According to r2SCAN, byströmite (MgSb2O6) (remark: doubtful) has a shear modulus (Hill average) of 107.3 GPa, a Young's modulus (Hill average) of 270.2 GPa, an elastic constant C12 of 155.5 GPa, a Poisson's ratio (Hill average) of 0.260, a longitudinal speed of sound in a polycrystal of 7.428 km/s and a transverse speed of sound in a polycrystal of 4.233 km/s.
According to MACE-MPA-0 (machine-learned potential), orthorhombic La3Rh3Sn2Sb [Amm2] has a shear modulus (Hill average) of 35.77 GPa, a Young's modulus (Hill average) of 94.92 GPa, a highest zone-centre vibration of the computed cell of 176.6 cm⁻¹, an energy of mixing from LaRhSn and LaRhSb in the P-62m structure of -6.522 meV/atom, a Poisson's ratio (Hill average) of 0.327 and a longitudinal speed of sound in a polycrystal of 4.022 km/s.
At the SevenNet-0 (machine-learned potential) level, Nb2VSnO8 [Imm2] shows a shear modulus (Hill average) of 59.16 GPa, a Young's modulus (Hill average) of 156.2 GPa, a highest zone-centre vibration of the computed cell of 681.0 cm⁻¹, a Poisson's ratio (Hill average) of 0.320, a longitudinal speed of sound in a polycrystal of 6.393 km/s and a transverse speed of sound in a polycrystal of 3.288 km/s.
According to PET-OMAD-S (machine-learned potential), monoclinic Bi2Sb2SeSTe4 [Cm] has a shear modulus (Hill average) of 15.59 GPa, a Young's modulus (Hill average) of 39.27 GPa, a highest zone-centre vibration of the computed cell of 223.2 cm⁻¹, an energy of mixing from BiSbSeTe2 and BiSbSTe2 in the Cm structure of -0.992 meV/atom, a Poisson's ratio (Hill average) of 0.259 and a longitudinal speed of sound in a polycrystal of 2.624 km/s.
According to PET-OMat-S+D3(BJ) (machine-learned potential), tetragonal YScN2 [P4/mmm] has a shear modulus (Hill average) of 138.1 GPa, a Young's modulus (Hill average) of 327.8 GPa, an elastic constant C11 of 356.4 GPa, an elastic constant C12 of 85.09 GPa, an elastic constant C13 of 80.19 GPa and an elastic constant C33 of 367.6 GPa.
According to PET-MAD-S 1.6 (machine-learned potential), cubic Sn3PbSe4 [Pm-3m] has a shear modulus (Hill average) of 24.58 GPa, a Young's modulus (Hill average) of 63.22 GPa, an energy of mixing from PbSe and SnSe in the Fm-3m structure of 3.676 meV/atom, a Poisson's ratio (Hill average) of 0.286, a longitudinal speed of sound in a polycrystal of 3.545 km/s and a transverse speed of sound in a polycrystal of 1.942 km/s.
According to MACE-MPA-0 (machine-learned potential), monoclinic RuCoNi [P21/m] has a shear modulus (Hill average) of 111.1 GPa and a Young's modulus (Hill average) of 284.1 GPa.
According to PBEsol, GaIn2B5N8 [Pm] has a shear modulus (Hill average) of 73.77 GPa, a Young's modulus (Hill average) of 196.7 GPa, a highest zone-centre vibration of the computed cell of 1222 cm⁻¹, a Poisson's ratio (Hill average) of 0.333, a longitudinal speed of sound in a polycrystal of 7.507 km/s and a transverse speed of sound in a polycrystal of 3.757 km/s.